First-principles data

## trigonal tantalum carbide (Ta2C) (P-3m1, No. 164), Sn substitutional on C
optB86b-vdW on r2SCAN geometries results
remark: not checked against measurements
solution energy of Sn relative to bulk Sn and diamond: 9.13 eV